First-principles data

compound & symmetry & theory & energy of formation [eV/atom] \\
\hline
NbSeF & P63mc & r2SCAN & -1.8 \\